| Formula | Space group | Functional | Result |
|---|---|---|---|
| ScCoRhIn | F-43m | r²SCAN | mean spins by Hirshfeld partitioning (Co) 1.32 μB |
| Cs2VTeSe2 | C2/m | r²SCAN | mean spins by Hirshfeld partitioning (V) 0.57 μB |